According to PBE0, tetragonal GeSc2Se2Te2 in I-4m2, #119 (biaxially strained by +1.5% in the (001) plane) (remark: doubtful: the step to a band edge, which was taken from another method's bands, may not hold here) has a calculated direct band gap of 1.667 eV. According to GLLB-SC, orthorhombic disilicon dinitride oxide in Cmc2_1, #36 (+1.2% strain applied along the [100] axis) has a calculated direct band gap of 8.038 eV.